Calculated properties

At the HSE06 level, Cs3 Nb1 O8 [I-42m] shows a compression modulus of 26 GPa. At the r2SCAN+D4 level, C28H24N2O4S4 [P-1] (at 0.5 GPa) shows a calculated energy gap of 1.17 eV. According to LDA, Ba2PdS [Imma] (remark: doubtful: it includes the strain energy of another functional's geometry) has a total-energy difference E − E(ordered R-3m) of -10.29 meV per atom. According to r2SCAN, Al4 Co2 Mn1 [I4mm] (remark: not the ground state; doubtful) has an average volume per atom of 12.6 Å^3/atom. According to PBEsol+D3(BJ), Ga1 Ge1 Na1 O4 [I-4] (remark: doubtful: it relaxed to a cell whose proportions differ from the given one's by over 8%) has a ΘD (elastic) of 329.9 K. At the PBEsol level, In2 O1 Y6 [Fm-3m] (remark: without LO-TO splitting) shows a highest Γ-point phonon frequency of 362 1/cm. At the PBEsol level, AlVO4 [I41/amd] (on the lattice of ScVO4) shows a median optical excitation energy of 5.521 eV. At the rVV10 level, C8H7SbSe2 [P2_1] shows a formation energy of 0.18 eV per atom. According to PBEsol, Mn1 Ni1 O7 V2 [C2] (-4.5% uniaxial strain along [001]) (remark: not the ground state) has a net magnetic moment μ of 0.64 μB/atom. At the r2SCAN level, MgInSnBi [P4mm] shows an average volume per atom of 27.1 Å^3/atom. At the r2SCAN-L level, Ag5Sn2 [P-1] shows a calculated energy gap of 0.00 eV. At the rVV10 level, Pt1 S6 Zr2 [C2/m] (at 6 GPa) shows an average volume per atom of 19.4 Å^3/atom. At the r2SCAN level, Y3Sc3In2N8 [P2/m] shows an electron effective mass of 0.33 m_0. According to PBEsol, Fe3 O5 Sr2 [Cmmm] (no spin) has an average volume per atom of 12.6 Å^3/atom. At the r2SCAN level, Ni1 Ru3 [Imm2] shows a compression modulus of 306 GPa. According to PBEsol, Bi1 Ni1 Pd6 [P4/mmm] has a stiffness matrix element C13 of 159.1 GPa, a stiffness matrix element C33 of 189.7 GPa, a stiffness matrix element C44 of 66.41 GPa, a highest spin magnetic moment among all atomic sites of 0.730 μB, a ν (Hill average) of 0.389 and a longitudinal sound velocity vl (polycrystalline) of 4.295 km/s. According to LDA (VWN), Fe2 Mn1 Ta3 [P4/mmm] (remark: doubtful) has a net magnetic moment μ of 0.27 μB/atom. According to PBEsol, Cs2 Na1 P1 [P6_3/mmc] has a ΘD (elastic) of 125.7 K. At the PBEsol level, Cd1 Pb2 S4 Sn1 [P4mm] (+1% biaxial strain in the (001) plane) shows a strain-induced change in total energy of 1.881 meV per atom and a ⟨σ∥⟩ (tension positive) of 1.386 GPa. At the PET-OMAD-S (machine-learned potential) level, Si-III (-3% uniaxial strain along [110]) shows a strain-induced change in total energy of 5.310 meV per atom and a uniaxial tensile stress (negative in compression) of -3.155 GPa. According to Stillinger-Weber (force field), ordered Cd0.75Hg0.25S [R3m] has an average volume per atom of 24.9 Å^3/atom. According to PBEsol, Co1 Mn1 Nb1 Si2 [I-4m2] (remark: not the ground state) has a formation energy of -0.46 eV per atom. According to HSE06, Cs1 N2 Sb1 [Fd-3m] (remark: doubtful: two programs disagree under PBEsol) has an average volume per atom of 21.8 Å^3/atom. At the PBEsol level, LaIr2Ga2 [P4/nmm] shows an average volume per atom of 18.5 Å^3/atom.